DFT results

Within PBEsol, baddeleyite-type NNbO (space group P2$_{1}$/c) ((010)-plane biaxial strain: +1.5%, cell clamped out of plane) is found to have a lowest zone-centre optic mode frequency (negative when imaginary) of 154.7 cm^-1, an orientationally averaged electronic relative permittivity ε$_{r}$,∞ of 10.59 and a long-wavelength index of refraction (isotropic average) of 3.254.